Crystal  Space group  Functional  Result
monoclinic CaMg2Ga4  C2/c, no. 15  DFT (r2SCAN)  reflectance (450 nm) 59 %; reflectance (550 nm) 58 %; reflectance (633 nm) 57 %; reflectance (650 nm) 58 %
Cr2B  C2/m  DFT (r2SCAN)  field gradient Vzz (B) 0.08 ×10²¹ V/m²; field gradient's asymmetry (B) 0.70; quadrupole coupling size (B) 0.076 MHz; highest NQR line (B) 0.041 MHz
Sc2Zn3Ga  Pmm2  DFT (r2SCAN)  electrons per atom (filled shells, Sc 3d) 2.1; band centre from the Fermi level (filled shells, Sc 3d) -1.69 eV; electrons per atom (filled shells, Zn 3d) 9.9; band centre from the Fermi level (filled shells, Zn 3d) -7.42 eV; electrons per atom (filled shells, Ga 4s) 1.3; band centre from the Fermi level (filled shells, Ga 4s) -6.78 eV
monoclinic CsTl2IF2  P21/m, no. 11  r2SCAN + spin-orbit coupling  valence spin splitting 0.00 meV; valence spin splitting coefficient α 0.00 eV Å; conduction spin splitting 0.00 meV; conduction spin splitting coefficient α 0.00 eV Å
monoclinic ZnInCl3  Cc, no. 9  r2SCAN+rVV10  formation energy -1.2 eV per atom
orthorhombic TiRh  Cmcm, no. 63  DFT (r2SCAN)  states at the Fermi level 0.49 per eV per atom
C16H13NO4  P-1  hybrid DFT (HSE06)  calculated band gap 2.8 eV
monoclinic Y2Ru2CP2  C2/m, no. 12  DFT (r2SCAN)  states at the Fermi level 0.55 per eV per atom